DFT results

PBEsol, fully quasi-harmonic predicts that LiAlO<sub>2</sub> in I-42d has a mean linear thermal expansion at 300 K in the full quasi-harmonic approximation by PBEsol of 10.7 10⁻⁶/K. Experiment gives LiAlO2 (phase not stated) a linear thermal expansion coefficient of 12.4 10⁻⁶/K (298 to 1273 K).

DFT (PBE) predicts that Eu3Ga8 in Immm has a largest atomic moment of 6.77 μB, a magnetisation of 0.99 T, a size of the spin polarisation at Fermi level of 41 % and a lead of parallel spins over the best other order of 4 meV per magnetic atom.

DFT (r2SCAN) gives CoBe<sub>2</sub>B<sub>2</sub> in Immm a density of 4.42 g/cm³, a cohesive energy of 4.95 eV/atom and a states at Fermi level of 0.23 per eV per atom.

r2SCAN+U predicts that V<sub>2</sub>OF<sub>5</sub> in P1 has a density of 3.53 g/cm³.

r2SCAN+rVV10 gives NaLi<sub>2</sub>AlF<sub>6</sub> in I4<sub>1</sub>/acd a volume of 10.5 Å³ per atom.

r2SCAN+U predicts that K<sub>2</sub>AgCrF<sub>6</sub> in Fm-3m (remark: the magnetic order is undecided) has a magnetic moment of 0.00 μB per atom.

r2SCAN+rVV10 predicts that rock-salt TlCl in Fm-3m has a magnetic moment of 0.00 μB per atom.

DFT (r2SCAN) predicts that Mg<sub>2</sub>HfNi<sub>3</sub> in P-3m1 has a formation energy of -0.24 eV per atom.